Relaxed structures from a DFT study of Se on As's site at the As core of the 90° Shockley partial in GaAs (F-43m)

They can include metastable forms and reference structures, such as a clean host or a free molecule. Learned potentials proposed many of the starting structures, and made any amorphous part.

The defect in the dipole's cell (As287Ga288Se, net moment 1 μB), relaxed in r2SCAN:
576
Lattice="19.6274 -19.6999 0.0151 21.968 19.6999 -0.0305 0 0 16.0337" pbc="T T T"
As 22.623 -13.539 0.007
Ga 18.001 -12.71 0.009
As 10.978 -10.259 0.017
As 17.968 -10.25 0.008
As 24.876 -10.236 0.003
Ga 20.288 -9.435 0.008
As 20.32 -6.977 0.01
As 27.198 -6.992 0.012
Ga 22.634 -6.153 0.01
Ga 29.494 -6.199 0.032
Ga 8.596 -6.117 0.015
Ga 15.701 -6.141 0.002
As 8.503 -3.66 0.015
As 15.828 -3.685 -0.002
As 22.754 -3.696 0.009
As 29.565 -3.747 0.023
Ga 3.812 -2.866 0.009
Ga 18.187 -2.869 0.006
Ga 25.066 -2.857 0.008
As 18.523 -0.425 0.006
Ga 1.111 0.416 0.016
Ga 20.841 0.422 -0.006
As 28.15 2.839 -0.009
As 35.445 2.825 -0.005
As 21.137 2.87 0.003
As 14.357 3 -0.007
Ga 16.64 3.747 0.004
Ga 23.469 3.705 0.004
Ga 37.755 3.712 -0.019
As 30.596 6.083 0.02
As 16.711 6.182 0.007
As 23.581 6.161 0.002
Ga 32.93 6.949 -0.008
Ga 19.004 6.988 0
Ga 25.911 6.976 0.005
As 12.132 9.415 -0.013
As 19.024 9.435 0.001
As 25.947 9.437 -0.002
Ga 14.432 10.201 0.023
Ga 21.322 10.263 -0.007
Ga 28.274 10.258 0.006
As 21.282 12.718 -0.015
As 28.247 12.723 -0.01
Ga 16.692 13.464 -0.014
Ga 23.585 13.543 -0.016
As 23.475 15.998 -0.028
Ga 18.852 16.799 -0.027
As 3.45 -0.415 0.074
Ga 7.908 0.396 0.057
Ga 30.563 3.587 0.069
As 14.408 12.641 0.063
Ga 31.869 -2.998 0.196
Ga 13.884 0.617 0.272
As 32.41 -0.614 0.665
Ga 11.64 0.608 1.305
As 34.704 -0.612 1.724
Ga 12.178 -6.051 1.942
As 12.24 -3.569 1.853
As 10.967 2.931 1.896
Ga 8.702 7.008 1.947
As 16.984 -16.815 2.004
Ga 19.288 -15.984 2.011
As 19.171 -13.532 2.01
As 26.044 -13.507 1.989
Ga 14.469 -12.746 2.012
Ga 21.476 -12.715 2.009
As 14.465 -10.263 2.007
As 21.439 -10.26 2.009
As 28.305 -10.259 1.993
Ga 30.613 -9.509 2.003
Ga 9.816 -9.391 2.025
Ga 16.799 -9.434 2.014
Ga 23.739 -9.433 2.011
As 30.606 -7.081 2.011
As 16.838 -6.966 2.021
As 23.766 -6.981 2.011
As 9.829 -6.899 2.014
Ga 19.173 -6.154 2.016
Ga 26.068 -6.169 2.011
As 5.026 -3.67 2.022
As 19.3 -3.694 2.024
As 26.162 -3.714 2.006
Ga 35.104 -3.025 1.993
Ga 21.634 -2.858 2.014
Ga 28.462 -2.913 2.021
Ga 14.683 -2.81 1.982
As 28.742 -0.46 1.953
As 21.921 -0.409 2.017
Ga 17.494 0.409 2.038
Ga 24.256 0.433 1.983
Ga 39.291 0.434 1.967
As 4.237 2.871 1.997
As 17.714 2.866 2.009
As 24.621 2.875 2.006
Ga 34.15 3.571 1.997
Ga 20.016 3.696 2.011
Ga 26.997 3.676 2.009
Ga 6.491 3.752 1.96
Ga 13.209 3.819 1.971
As 27.081 6.143 2.008
As 34.097 6.072 1.988
As 13.268 6.239 2.002
As 20.127 6.152 2.006
Ga 29.434 6.936 2.031
Ga 15.574 6.98 2.011
Ga 22.435 6.986 2.006
As 15.582 9.416 2.022
As 22.472 9.444 2
As 29.463 9.426 2.009
Ga 17.872 10.237 2.005
Ga 24.787 10.271 2.001
As 17.835 12.685 2.001
As 24.762 12.732 1.992
Ga 20.12 13.522 1.991
Ga 27.081 13.569 1.997
As 20.009 15.975 1.975
Ga 22.288 16.815 1.974
As 21.971 19.273 1.982
Ga 32.891 -6.3 2.105
Ga 7.346 -2.792 2.062
As 15.205 -0.399 2.064
Ga 4.65 0.422 2.063
As 31.699 2.764 2.121
As 32.854 -3.87 2.213
As 7.032 -0.339 2.202
Ga 31.003 0.391 2.401
As 11.752 -0.362 3.634
Ga 11.191 -2.751 3.913
As 38.088 -0.429 3.9
Ga 27.639 0.402 3.928
Ga 35.707 0.416 3.85
Ga 9.856 3.799 3.925
As 9.845 6.232 3.944
As 20.44 -16.824 4.014
Ga 22.732 -15.996 4.019
As 15.676 -13.542 4.01
As 22.618 -13.545 4.014
Ga 17.999 -12.718 4.012
Ga 24.909 -12.724 4.009
As 10.981 -10.263 4.023
As 17.971 -10.259 4.013
As 24.864 -10.277 4.011
Ga 27.157 -9.48 4.001
Ga 13.304 -9.388 4.003
Ga 20.29 -9.441 4.013
As 20.326 -6.983 4.014
As 27.156 -7.046 4.01
As 13.323 -6.899 3.983
Ga 29.463 -6.332 4.012
Ga 22.637 -6.152 4.013
Ga 15.679 -6.109 4.023
Ga 8.674 -6.002 4.024
As 29.457 -3.918 4.001
As 36.239 -3.767 4.013
As 22.758 -3.698 4.012
As 15.776 -3.644 4.035
As 8.7 -3.494 4.029
Ga 3.787 -2.878 4.015
Ga 18.158 -2.85 4.027
Ga 25.069 -2.868 4.007
As 3.448 -0.423 4.016
As 25.334 -0.417 3.996
Ga 1.134 0.421 3.993
As 28.142 2.828 4.033
As 14.281 2.87 3.96
As 21.146 2.872 4.016
As 35.417 2.857 3.982
As 7.572 2.997 3.989
Ga 16.578 3.679 4.006
Ga 23.478 3.708 4.01
Ga 37.755 3.7 3.97
As 16.681 6.134 4.012
As 23.592 6.168 4.008
Ga 32.938 6.943 4.002
Ga 12.135 7.015 4.005
Ga 18.98 6.958 4.008
Ga 25.924 6.991 4.008
As 12.128 9.443 4.011
As 19.012 9.411 4.005
As 25.969 9.46 4.002
Ga 14.439 10.19 4.033
Ga 21.309 10.249 4.004
Ga 28.302 10.299 4.005
As 21.274 12.704 3.995
As 28.307 12.784 3.995
Ga 16.69 13.483 4.009
Ga 23.575 13.531 3.993
As 23.458 15.985 3.982
Ga 18.855 16.819 3.969
As 18.501 -0.407 4.092
Ga 14.049 0.396 4.051
Ga 20.84 0.423 4.05
Ga 30.565 3.607 4.118
As 30.594 6.094 4.065
As 14.425 12.619 4.065
Ga 31.669 -3.041 4.215
Ga 8.07 0.608 4.289
As 31.15 -0.639 4.728
Ga 10.307 0.598 5.329
As 28.865 -0.615 5.783
As 34.799 -0.477 5.895
Ga 39.254 0.42 5.919
As 10.938 2.923 5.907
As 16.96 -16.824 6.008
Ga 19.273 -15.996 6.016
As 19.161 -13.541 6.02
As 26.043 -13.505 6.026
Ga 14.509 -12.701 6.015
Ga 21.469 -12.723 6.02
As 21.431 -10.267 6.02
As 28.308 -10.261 6.004
As 14.486 -10.234 6.004
Ga 30.608 -9.485 6.031
Ga 9.818 -9.393 6.026
Ga 16.817 -9.423 6.015
Ga 23.732 -9.443 6.012
As 30.605 -7.054 6.037
As 16.855 -6.963 6.012
As 23.755 -6.993 6.018
As 9.828 -6.902 6.026
Ga 19.189 -6.151 6.018
Ga 26.057 -6.198 6.012
Ga 12.175 -6.052 6.007
As 26.129 -3.752 6.019
As 5.001 -3.701 6.011
As 19.32 -3.696 6.018
As 12.227 -3.566 6.006
Ga 28.425 -3.015 5.983
Ga 21.655 -2.86 6.021
Ga 35.084 -2.94 5.998
Ga 7.307 -2.812 6.012
As 21.981 -0.414 6.033
Ga 24.3 0.44 6.019
As 4.233 2.876 6.012
As 17.691 2.863 6.018
As 24.617 2.884 6.02
Ga 13.228 3.713 5.974
Ga 20.007 3.688 6.015
Ga 26.975 3.695 6.012
Ga 34.235 3.689 6.025
Ga 6.497 3.754 6.019
As 20.121 6.147 6.014
As 13.254 6.164 5.995
As 27.076 6.158 6.018
As 34.156 6.152 6.004
Ga 8.707 6.999 5.965
Ga 15.554 6.952 6.016
Ga 22.432 6.977 6.011
Ga 29.42 6.973 6.041
As 15.577 9.392 6.031
As 22.469 9.435 6.007
As 29.457 9.449 6.018
Ga 17.869 10.218 6.008
Ga 24.784 10.258 6.006
As 17.842 12.665 6.001
As 24.752 12.716 5.997
Ga 20.119 13.528 5.996
Ga 27.069 13.545 5.993
As 20.008 15.986 5.979
Ga 22.29 16.826 5.983
As 21.979 19.286 5.96
Ga 32.902 -6.295 6.077
As 32.874 -3.863 6.137
Ga 14.638 -2.781 6.061
As 6.751 -0.402 6.094
Ga 4.473 0.413 6.053
Ga 17.31 0.419 6.086
As 31.909 2.822 6.13
As 14.92 -0.331 6.205
Ga 32.566 0.438 6.391
As 10.198 -0.388 7.638
Ga 10.814 -2.775 7.913
Ga 27.901 0.413 7.939
Ga 35.934 0.387 7.868
Ga 9.87 3.77 7.927
As 20.431 -16.825 8.023
Ga 22.722 -15.997 8.025
As 15.681 -13.531 8.023
As 22.623 -13.539 8.024
Ga 18.003 -12.709 8.026
Ga 24.905 -12.68 8.018
As 10.982 -10.251 8.034
As 17.971 -10.248 8.025
As 24.877 -10.235 8.019
Ga 13.315 -9.414 8.013
Ga 20.291 -9.432 8.025
Ga 27.18 -9.441 8.006
As 20.327 -6.973 8.028
As 27.199 -6.991 8.017
As 13.356 -6.942 7.99
Ga 29.499 -6.204 8.029
Ga 8.596 -6.117 8.032
Ga 15.704 -6.138 8.019
Ga 22.644 -6.148 8.024
As 36.231 -3.797 7.986
As 8.503 -3.66 8.032
As 15.832 -3.682 8.016
As 22.773 -3.688 8.031
As 29.576 -3.748 8.025
Ga 3.812 -2.866 8.027
Ga 18.191 -2.866 8.025
Ga 25.093 -2.855 8.022
As 18.531 -0.423 8.026
As 25.506 -0.416 7.961
As 38.231 -0.436 7.956
Ga 1.109 0.416 8.033
Ga 20.853 0.423 8.017
As 35.447 2.824 8.008
As 7.628 2.878 7.999
As 21.14 2.871 8.022
As 28.187 2.854 7.995
As 14.355 3.001 8.011
Ga 16.637 3.75 8.022
Ga 23.471 3.707 8.022
Ga 37.757 3.711 7.997
As 30.602 6.107 8.037
As 9.839 6.205 7.964
As 16.709 6.184 8.024
As 23.582 6.162 8.02
Ga 12.135 6.981 7.997
Ga 19.002 6.991 8.018
Ga 25.913 6.974 8.024
Ga 32.94 6.959 8.01
As 12.13 9.416 8.009
As 19.023 9.437 8.017
As 25.948 9.436 8.016
Ga 14.434 10.19 8.034
Ga 21.321 10.265 8.01
Ga 28.274 10.259 8.024
As 21.282 12.72 8.002
As 28.247 12.724 8.008
Ga 16.694 13.462 7.998
Ga 23.585 13.544 8.001
As 23.474 15.999 7.99
Ga 18.853 16.8 7.986
As 3.449 -0.415 8.092
Ga 7.908 0.396 8.074
Ga 30.59 3.622 8.084
As 14.414 12.626 8.061
Ga 31.886 -3.01 8.187
Ga 13.88 0.619 8.291
As 32.452 -0.627 8.649
Ga 11.639 0.608 9.323
As 34.722 -0.619 9.74
As 12.24 -3.568 9.869
As 10.966 2.931 9.914
As 16.982 -16.815 10.022
Ga 19.287 -15.984 10.029
As 19.171 -13.531 10.027
As 26.045 -13.505 10.007
Ga 14.474 -12.741 10.029
Ga 21.478 -12.713 10.026
As 14.469 -10.259 10.024
As 21.442 -10.257 10.026
As 28.303 -10.256 10.009
Ga 30.61 -9.507 10.026
Ga 9.818 -9.39 10.044
Ga 16.803 -9.43 10.031
Ga 23.744 -9.429 10.026
As 30.609 -7.066 10.023
As 16.843 -6.962 10.038
As 23.773 -6.975 10.029
As 9.829 -6.898 10.031
Ga 26.077 -6.169 10.015
Ga 19.18 -6.149 10.033
Ga 12.178 -6.05 9.96
As 5.025 -3.67 10.04
As 19.31 -3.69 10.04
As 26.176 -3.711 10.041
Ga 35.117 -3.033 10.006
Ga 21.646 -2.852 10.03
Ga 28.452 -2.864 9.967
Ga 14.682 -2.809 9.998
As 21.976 -0.406 10.017
As 28.822 -0.437 10.023
Ga 24.336 0.428 9.981
Ga 39.279 0.432 9.978
As 4.237 2.872 10.014
As 17.714 2.868 10.025
As 24.638 2.875 10.016
Ga 34.158 3.579 10.012
Ga 20.016 3.699 10.027
Ga 27.013 3.664 10.031
Ga 6.491 3.753 9.977
Ga 13.208 3.819 9.989
As 27.089 6.135 10.021
As 34.105 6.078 10.005
As 13.268 6.239 10.021
As 20.127 6.154 10.022
Ga 8.702 7.009 9.965
Ga 15.574 6.98 10.029
Ga 22.435 6.987 10.023
As 15.583 9.415 10.039
As 22.472 9.445 10.017
As 29.464 9.429 10.027
Ga 17.872 10.238 10.022
Ga 24.787 10.271 10.017
As 17.835 12.686 10.016
As 24.762 12.732 10.009
Ga 20.119 13.524 10.007
Ga 27.08 13.569 10.015
As 20.006 15.977 9.992
Ga 22.286 16.817 9.991
As 21.962 19.274 9.996
Ga 32.913 -6.337 10.109
Ga 7.346 -2.792 10.079
As 15.205 -0.399 10.079
Ga 4.649 0.423 10.08
Ga 17.494 0.411 10.053
As 31.717 2.788 10.128
Ga 29.438 6.94 10.053
As 32.872 -3.917 10.187
As 7.031 -0.339 10.219
Ga 31.129 0.4 10.396
As 11.752 -0.362 11.651
Ga 11.19 -2.751 11.93
As 38.085 -0.429 11.92
Ga 35.702 0.413 11.881
Ga 9.856 3.8 11.943
As 20.441 -16.822 12.031
Ga 22.733 -15.992 12.036
As 15.676 -13.544 12.028
As 22.622 -13.54 12.031
Ga 17.999 -12.718 12.03
Ga 24.913 -12.716 12.026
As 10.982 -10.264 12.04
As 17.973 -10.258 12.03
As 24.87 -10.265 12.029
Ga 27.167 -9.47 12.02
Ga 13.304 -9.388 12.02
Ga 20.292 -9.439 12.03
As 20.331 -6.981 12.031
As 27.154 -7.022 12.032
As 13.324 -6.899 11.999
Ga 29.472 -6.376 12.041
Ga 15.68 -6.109 12.039
Ga 22.643 -6.148 12.031
Ga 8.674 -6.002 12.042
Se 29.49 -3.862 12.045
As 36.237 -3.77 12.036
As 22.767 -3.693 12.03
As 15.777 -3.643 12.049
As 8.699 -3.495 12.046
Ga 3.785 -2.878 12.032
Ga 25.075 -2.851 12.038
Ga 18.158 -2.848 12.039
As 3.444 -0.422 12.032
As 25.372 -0.41 12.019
Ga 1.129 0.423 12.008
Ga 20.86 0.422 12.047
Ga 27.698 0.382 12.045
As 14.282 2.869 11.976
As 21.151 2.872 12.026
As 35.413 2.854 12.002
As 7.572 2.998 12.006
Ga 16.577 3.68 12.022
Ga 23.485 3.702 12.024
Ga 37.751 3.697 11.989
As 16.681 6.136 12.03
As 9.845 6.233 11.961
As 23.595 6.164 12.021
Ga 32.939 6.942 12.02
Ga 12.135 7.015 12.022
Ga 18.98 6.959 12.025
Ga 25.927 6.986 12.022
As 12.13 9.445 12.028
As 19.012 9.412 12.022
As 25.97 9.457 12.017
Ga 21.309 10.25 12.021
Ga 28.302 10.298 12.023
As 21.272 12.705 12.012
As 28.307 12.783 12.012
Ga 16.696 13.481 12.027
Ga 23.574 13.532 12.01
As 23.456 15.986 11.998
Ga 18.853 16.819 11.987
As 18.514 -0.406 12.097
Ga 14.049 0.395 12.066
As 28.151 2.824 12.057
Ga 30.568 3.599 12.138
As 30.598 6.09 12.082
Ga 14.443 10.186 12.053
As 14.431 12.615 12.087
Ga 31.829 -2.984 12.185
Ga 8.07 0.608 12.305
As 31.32 -0.656 12.594
Ga 10.307 0.599 13.345
As 28.915 -0.511 13.95
As 34.836 -0.478 13.948
Ga 39.252 0.42 13.94
As 10.939 2.923 13.924
As 16.959 -16.825 14.027
Ga 19.272 -15.996 14.033
As 19.162 -13.54 14.037
As 26.044 -13.502 14.044
Ga 14.504 -12.707 14.032
Ga 21.47 -12.722 14.037
As 21.433 -10.265 14.037
As 28.308 -10.256 14.024
As 14.483 -10.238 14.021
Ga 30.609 -9.482 14.045
Ga 9.817 -9.395 14.044
Ga 16.814 -9.425 14.032
Ga 23.735 -9.438 14.032
As 16.853 -6.965 14.028
As 23.758 -6.986 14.038
As 9.828 -6.904 14.043
Ga 19.186 -6.152 14.033
Ga 26.061 -6.188 14.05
Ga 12.174 -6.053 14.024
As 5 -3.701 14.027
As 19.313 -3.698 14.03
As 26.146 -3.742 14.036
As 12.227 -3.566 14.022
Ga 21.647 -2.861 14.034
Ga 35.087 -2.94 14.026
Ga 7.307 -2.812 14.029
As 21.969 -0.416 14.04
Ga 24.285 0.437 14.031
As 4.234 2.878 14.028
As 17.692 2.863 14.032
As 24.617 2.881 14.035
Ga 13.229 3.711 13.989
Ga 20.01 3.685 14.027
Ga 26.978 3.698 14.035
Ga 34.22 3.676 14.045
Ga 6.498 3.756 14.035
As 20.122 6.145 14.029
As 34.15 6.142 14.022
As 13.256 6.162 14.01
As 27.075 6.159 14.034
Ga 8.708 7.001 13.982
Ga 15.555 6.954 14.036
Ga 22.434 6.974 14.025
As 22.469 9.433 14.022
As 29.457 9.445 14.035
Ga 17.871 10.219 14.027
Ga 24.784 10.256 14.02
As 17.841 12.665 14.021
As 24.752 12.715 14.012
Ga 20.119 13.529 14.014
Ga 27.068 13.545 14.01
As 20.006 15.987 13.998
Ga 22.289 16.826 14
As 21.978 19.286 13.977
As 30.613 -7.041 14.07
Ga 32.916 -6.291 14.1
Ga 28.398 -2.862 14.108
Ga 14.638 -2.781 14.076
As 6.75 -0.402 14.11
Ga 4.472 0.414 14.068
Ga 17.316 0.418 14.094
As 31.898 2.791 14.147
Ga 29.421 6.966 14.06
As 15.577 9.396 14.054
As 32.867 -3.862 14.174
As 14.924 -0.331 14.217
Ga 32.583 0.404 14.377
As 10.198 -0.388 15.654
Ga 10.814 -2.776 15.929
Ga 27.751 0.399 15.938
Ga 35.952 0.394 15.911
Ga 9.871 3.77 15.943
As 20.431 -16.825 16.04
Ga 22.722 -15.997 16.042
As 15.679 -13.531 16.04
Ga 24.905 -12.68 16.035
Ga 13.311 -9.419 16.029
Ga 27.179 -9.441 16.029
As 13.353 -6.946 16.006
As 36.23 -3.796 16.013
As 25.391 -0.416 16.023
As 38.243 -0.436 15.985
As 7.628 2.879 16.015
As 9.839 6.205 15.98
Ga 12.136 6.98 16.009
